DFT results

[DFT-r2SCAN] Ca2Cu3AlGe4 in C222, orthorhombic: resistivity ρ at 300 K = 12.9 μΩ·cm